First-principles data

Compound & Symmetry & Functional & Calculated band gap [eV] \\
\hline
Ca3Sn & P63/mmc & HSE06 & 0.00 \\